Within rMS-RPBEl, B6 Cr1 V2(10-10) surface [P6/mmm] (17.8 Å film) (remark: doubtful) is found to have a WF of 5.13 eV. Within DFT (PBEsol), a neutral O interstitial defect in Au2 Cu1 Ta1 [P4/mmm] (32-atom cell, from the pure elements) is found to have a formation enthalpy of -1.86 eV. Bi1 Mn1 O4(110) surface [I41/amd] (7.7 Å film) was studied in HISS, where its magnetic moment equals 0.33 μB/atom. Within MACE-MPA-0 (machine-learned potential), Ti12ZnSn3 [Im-3m] is found to have an enthalpy of formation of -0.24 eV per atom. A neutral Sc-on-Bi antisite in Bi1 Sc5 Si2 [Fmmm] (32-atom cell, from the pure elements) was studied in r²SCAN+D3(BJ), where its formation enthalpy equals 3.53 eV. Within DFT (PBEsol), F on the O site in cubic CuRh2O4 (1 in 16) is found to have a total spin magnetic moment of the cell of 0.000 Bohr magnetons and a largest single-site spin moment (m_max) of 0.000 Bohr magnetons. Within r²SCAN+rVV10, a neutral Mn monovacancy in ilmenite-type sodium manganese trichloride (30-atom cell, from the pure elements) is found to have a formation enthalpy of 4.50 eV. Al6 Co3 Ni1 Rh2 [Immm] was studied in DFT-LDA (remark: doubtful: the average over energy may be far from the value at the Fermi level itself, and can even change the other way), where its average DOS within approximately ±0.4 eV of the Fermi level equals 0.480 states/eV per atom. B1 Ca1 Ru1(100) surface [P4/nmm] (9.9 Å film) was studied in PET-OMat-S (machine-learned potential), where its surface energy γ equals 1.22 J/m2. Ti2SnO6 [P-31m] was studied in GW (G0W0 from HSE06), where its calculated width of the largest electronic gap close to E_F equals 3.855 eV and its calculated occupied-unoccupied gap equals 3.855 eV. Se on the S site in Ca2 Cl2 S1 [R-3m] (1 in 7) was studied in GW (G0W0 from r²SCAN), where its calculated width of the largest electronic gap close to E_F equals 6.283 eV and its calculated occupied-unoccupied gap equals 6.283 eV. Within DFT (PBEsol), BaNiSnGe2 [I4mm] is found to have an average DOS within approximately ±0.2 eV of the Fermi level of 0.385 states/eV per atom, a G_VRH of 41.01 GPa, a Young's modulus (Voigt–Reuss–Hill average) of 104.0 GPa, an elastic modulus C11 of 122.1 GPa, an elastic modulus C12 of 54.74 GPa and an elastic modulus C13 of 49.74 GPa. Hg1 Mg2 Se4 Zn1(100) surface [I-42m] (11.9 Å film) was studied in r2SCAN meta-GGA, where its VBM depth below vacuum equals 5.92 eV. Within DFT-LDA, a neutral O monovacancy (next to 1 Hf) in Hf1 La4 O10 Zr1 [Amm2] (48-atom cell, from the pure elements) (remark: doubtful: it includes the strain energy of another functional's geometry) is found to have a formation enthalpy of 7.02 eV. Within r2SCAN meta-GGA, As on the P site (next to 2 Al, 1 Ga and 1 P) in ordered Ga0.5Al0.5P [P21/m] (1 in 16) is found to have an a-axis lattice constant of 6.689 Å, a length of lattice vector b of 3.863 Å, a cell length c of 6.839 Å, an average distance from the dopant site to its 4 nearest neighbors of 2.418 Å and a ΔV/V (per-atom volumes) of 0.757 %. F1 S1 Sm1(100) surface [P4/nmm] (3.9 Å film) was studied in HISS, where its magnetic moment equals 1.67 μB/atom.